DFT results

Cs₂ZnSiO₄ (space group I4̄, #82), species: H2O / r2SCAN / −ΔE_rxn for H₂O uptake 0.91 eV per molecule / first-step gravimetric H₂O capacity 6.4 %